Simulation summary

OsBaNa2O5 (No. 71); r2SCAN shifted to the HSE06 gap; n(0): 2.35; optical dielectric constant: 5.52; n(589 nm): 2.79; Δn (long-wavelength limit): 0.218; double refraction for 589 nm light: 1.177; optical absorption edge at 1 μm⁻¹ (direct transitions only): 1.56 eV
V2TiNa2Se6 (No. 2); r2SCAN shifted to the HSE06 gap; n(0): 3.76; optical dielectric constant: 14.2; n(589 nm): 2.63; Δn (long-wavelength limit): 1.824; double refraction for 589 nm light: 0.467; optical absorption edge at 1 μm⁻¹ (direct transitions only): 0.70 eV
ZnCrO4 (zinc chromate(VI)) (No. 63); r2SCAN shifted to the HSE06 gap; n(0): 2.23; optical dielectric constant: 4.99; n(589 nm): 2.35; Δn (long-wavelength limit): 0.034; double refraction for 589 nm light: 0.062; Abbe number: 14
ThBa2S4 (No. 55); r2SCAN+rVV10 shifted to the HSE06 gap; n(0): 2.23; optical dielectric constant: 4.97; n(589 nm): 2.33; Δn (long-wavelength limit): 0.043; double refraction for 589 nm light: 0.054; Abbe number: 17
LiFeAlH6 (P63); r2SCAN shifted to the HSE06 gap; n(0): 1.97; optical dielectric constant: 3.90; n(589 nm): 2.02; Δn (long-wavelength limit): 0.183; double refraction for 589 nm light: 0.207; Abbe number: 27
TlAcW2O8 (C2/c); r2SCAN shifted to the HSE06 gap; n(0): 2.12; optical dielectric constant: 4.51; n(589 nm): 2.18; Δn (long-wavelength limit): 0.059; double refraction for 589 nm light: 0.065; Abbe number: 28
Ba4Pt3O9 (P1); r2SCAN shifted to the HSE06 gap; n(0): 2.19; optical dielectric constant: 4.82; n(589 nm): 2.27; Δn (long-wavelength limit): 0.181; double refraction for 589 nm light: 0.211; Abbe number: 22
ZnCdMg2Se4 (No. 121); r2SCAN+rVV10 shifted to the HSE06 gap; n(0): 2.27; optical dielectric constant: 5.16; n(589 nm): 2.41; Δn (long-wavelength limit): 0.016; double refraction for 589 nm light: 0.023; optical absorption edge at 1 μm⁻¹ (direct transitions only): 2.74 eV
UCu2Cs2Se4 (No. 12); r2SCAN+rVV10 shifted to the HSE06 gap; n(0): 2.48; optical dielectric constant: 6.13; n(589 nm): 2.87; Δn (long-wavelength limit): 0.324; double refraction for 589 nm light: 0.671; optical absorption edge at 1 μm⁻¹ (direct transitions only): 2.21 eV
PaAgKTe3 (No. 63); r2SCAN+rVV10 shifted to the HSE06 gap; n(0): 2.57; optical dielectric constant: 6.62; n(589 nm): 2.83; Δn (long-wavelength limit): 0.189; double refraction for 589 nm light: 0.299; optical absorption edge at 1 μm⁻¹ (direct transitions only): 2.13 eV
LaLiSbH (No. 129); r2SCAN shifted to the HSE06 gap+SOC; n(0): 3.72; optical dielectric constant: 13.9; n(589 nm): 4.07; Δn (long-wavelength limit): 0.143; double refraction for 589 nm light: 0.627; optical absorption edge at 1 μm⁻¹ (direct transitions only): 1.00 eV
PuAuI6 (No. 2); r2SCAN+rVV10 shifted to the HSE06 gap; n(0): 2.73; optical dielectric constant: 7.47; n(589 nm): 3.20; Δn (long-wavelength limit): 0.989; double refraction for 589 nm light: 1.737; optical absorption edge at 1 μm⁻¹ (direct transitions only): 1.28 eV
Tl3SeI (No. 194); r2SCAN+rVV10 shifted to the HSE06 gap; n(0): 2.91; optical dielectric constant: 8.49; n(589 nm): 3.47; Δn (long-wavelength limit): 0.275; double refraction for 589 nm light: 0.325; optical absorption edge at 1 μm⁻¹ (direct transitions only): 1.55 eV
CrZnCsTe3 (No. 11); r2SCAN+rVV10 shifted to the HSE06 gap; n(0): 2.87; optical dielectric constant: 8.24; n(589 nm): 3.00; Δn (long-wavelength limit): 0.382; double refraction for 589 nm light: 0.685; optical absorption edge at 1 μm⁻¹ (direct transitions only): 1.13 eV
CaBiTaO5 (Pbca); r2SCAN shifted to the HSE06 gap+SOC; n(0): 2.11; optical dielectric constant: 4.46; n(589 nm): 2.18; Δn (long-wavelength limit): 0.027; double refraction for 589 nm light: 0.035; Abbe number: 24
HgSc(CO3)2 (P-1); r2SCAN shifted to the HSE06 gap; n(0): 1.93; optical dielectric constant: 3.73; n(589 nm): 2.00; Δn (long-wavelength limit): 0.278; double refraction for 589 nm light: 0.348; Abbe number: 17
Ca2MgPuO6 (P21/c); r2SCAN shifted to the HSE06 gap; n(0): 2.04; optical dielectric constant: 4.16; n(589 nm): 2.11; Δn (long-wavelength limit): 0.042; double refraction for 589 nm light: 0.057; optical absorption edge at 1 μm⁻¹ (direct transitions only): 2.67 eV
SnCr2Rb2Se6 (No. 12); r2SCAN+rVV10 shifted to the HSE06 gap; n(0): 2.67; optical dielectric constant: 7.14; n(589 nm): 3.36; Δn (long-wavelength limit): 0.362; double refraction for 589 nm light: 1.006; optical absorption edge at 1 μm⁻¹ (direct transitions only): 2.06 eV
NbO2F (niobium dioxide fluoride) (No. 19); r2SCAN shifted to the HSE06 gap; n(0): 2.08; optical dielectric constant: 4.31; n(589 nm): 2.14; Δn (long-wavelength limit): 0.072; double refraction for 589 nm light: 0.082; Abbe number: 22
PdNaCsAs2 (No. 63); r2SCAN+rVV10 shifted to the HSE06 gap; n(0): 3.18; optical dielectric constant: 10.1; n(589 nm): 3.48; Δn (long-wavelength limit): 0.522; double refraction for 589 nm light: 0.248; optical absorption edge at 1 μm⁻¹ (direct transitions only): 1.45 eV
In2GdNaBr6 (No. 5); r2SCAN+rVV10 shifted to the HSE06 gap; n(0): 1.91; optical dielectric constant: 3.64; n(589 nm): 1.97; Δn (long-wavelength limit): 0.044; double refraction for 589 nm light: 0.055; Abbe number: 20
grandidierite (MgAl3SiO9B); r2SCAN shifted to the HSE06 gap; n(0): 1.58; optical dielectric constant: 2.48; n(589 nm): 1.59; Δn (long-wavelength limit): 0.029; double refraction for 589 nm light: 0.030; Abbe number: 84 [observed: size of the birefringence = 0.033 (grandidierite, at 589 nm)]
LiAc3B2O8 (P-3m1); r2SCAN shifted to the HSE06 gap; n(0): 1.95; optical dielectric constant: 3.79; n(589 nm): 1.97; Δn (long-wavelength limit): 0.037; double refraction for 589 nm light: 0.039; Abbe number: 55
Ni2TlS3 (No. 164); r2SCAN shifted to the HSE06 gap; n(0): 4.04; optical dielectric constant: 16.3; n(589 nm): 3.92; Δn (long-wavelength limit): 0.178; double refraction for 589 nm light: 0.630; optical absorption edge at 1 μm⁻¹ (direct transitions only): 1.00 eV